crystal  symmetry  case  functional  remark  result
Na₂PO₈Cl  P3  uniaxially strained by -3% along [0001]  RPBE  doubtful: it relaxed to a cell whose proportions differ from the given one's by over 8%  volume per atom 24.3 Å3/atom
Ge₂TiO₆  I4/mmm  in the Hf₂TiO₆ lattice  PBEsol  doubtful  density of states N(E) averaged over approximately EF ± 0.2 eV 0.122 states/eV per atom